Simulation summary

- hexagonal close-packed zirconium(0001) surface, 12.8 Å slab: PBE surface energy σ 1.58 J m⁻² [measured: Zr (α (hcp), P63/mmc): mean surface energy 1.9 J/m²]